{"formula": "gas-phase reaction As(NMe2)3 + H2O → As(NMe2)2(OH) + HNMe2", "xc": "PBE0-D3(BJ)", "modulus of the imaginary harmonic frequency of the transition structure [cm⁻¹]": 206, "TS O-H bond distance (cleaving bond) [Å]": 1.479, "TS As-N bond distance (cleaving bond) [Å]": 2.057, "N···H separation in the TS structure for the nascent bond [Å]": 1.093, "As···O separation in the TS structure for the nascent bond [Å]": 2.325}
{"formula": "aqueous conversion of [VO(OH)3(H2O)]⁻ (distorted trigonal bipyramidal, doublet) to [VO(OH)3]⁻ (tetrahedral, doublet)", "case": "stoichiometry completed with H₂O(l)", "xc": "PBE0-D3(BJ)/SMD//B3LYP-D4 with no outer waters", "remark": "not checked against measurements", "standard ΔG at 25 °C [kJ/mol]": 3.6}
{"formula": "rutile SnO2", "sg": "P42/mnm", "case": "Mo on Sn's site, charge +2, no free-carrier scattering, 1e20 defects/cm³, averaged over directions", "xc": "HSE06 (partly with r2SCAN force constants) + T-matrix and Boltzmann transport", "remark": "the same calculation in r2SCAN missed its lab check on dopants that give free carriers; the defect's scattering is probably a little low; the change in the bonds probably reaches beyond the atoms calculated", "lattice thermal conductivity at 300 K with a boundary scattering length of 20 nm [W/(m K)]": 10.0, "lattice thermal conductivity at 300 K with a boundary scattering length of 100 nm [W/(m K)]": 17.1, "lattice thermal conductivity at 300 K with a boundary scattering length of 1000 nm [W/(m K)]": 25.6}
{"formula": "amorphous In-Ga-Zn-O (In:Ga:Zn = 1:3:6)", "case": "H atom (neighbours Zn at 1.81 Å (which has 5 O), Zn at 1.83 Å (4 O); nearest O at 2.18 and 2.52 Å) with the most spin in its sphere at interstitial H (charge 0; as H on metal; nearest metals Zn at 1.8 Å, Zn at 1.8 Å, Ga at 2.9 Å, Ga at 2.9 Å and Zn at 3.2 Å)", "xc": "LAK on r2SCAN geometries", "remark": "a learned potential made the glass; the structure isn't a minimum in HSE06; this form is never the stable one in HSE06", "local s spin magnetization inside the PAW sphere [electrons]": 0.210}
{"formula": "hydroxylated (0001) surface of α-Al2O3 with a bridging OH density of 15.3 nm⁻²", "case": "Ge atom (bonded to 2 H, and to O of the surface) of intact adsorbed GeH2, surface coverage 0.73 nm⁻²", "xc": "r2SCAN on r2SCAN+rVV10 geometries", "net Bader charge of the germanium atom in the ground state [e]": 0.78, "QTAIM charge of Ge in the presence of the core hole, including the hole's charge [e]": 1.10, "change in adsorbate Bader electron population from the ground state to the core-hole state (overestimates electron transfer)": 0.28}
{"formula": "bixbyite indium sesquioxide", "sg": "Ia-3, cubic", "case": "missing oxygen atom adjacent to hydrogen in an interstitial position, defect charge of +1", "xc": "r2SCAN meta-GGA", "remark": "the H fills the vacancy", "net atomic charge from Bader analysis for one In atom 2.1 Å from the center of the defect [e]": 1.84, "net atomic charge from Bader analysis for one In atom 2.2 Å from the center of the defect [e]": 1.86, "In Bader charge averaged over 2 atoms located 2.4 Å from the center of the defect [e]": 1.88, "net atomic charge from Bader analysis for one O atom 2.7 Å from the center of the defect [e]": -1.27, "O Bader charge averaged over 4 atoms located 2.8 Å from the center of the defect [e]": -1.27, "O Bader charge averaged over 3 atoms located 3.2 Å from the center of the defect [e]": -1.28}
{"formula": "gas-phase ion-pair formation e⁻ + InF3(SMe2) → InF2(SMe2)⁺ + F⁻ + e⁻", "xc": "ωB97M-V//ωB97X-D3(BJ)", "remark": "not checked against measurements", "thermochemical threshold at 0 K [eV]": 8.62}
{"formula": "amorphous Al2SiO5", "case": "reaction Si-O + HF → Si-F + H-O of one molecule with one Si-O bond, at one 1.7 Å bond picked as typical, with the attacked Si bonded to 4 O, and the leaving O to 2 Si and 1 Al at angles of 92° and 139° to the bond", "xc": "rev-vdW-DF2 on r2SCAN+rVV10 geometries", "remark": "barely checked against measurements; a learned potential made the glass; other bonds change too; probably about 0.2 eV too low, to judge by coupled cluster on molecules; the search is unsure in glasses with a metal; includes a lasting rearrangement of the glass", "transition state energy ETS (referenced to the free gas and pristine glass) [eV]": 1.04}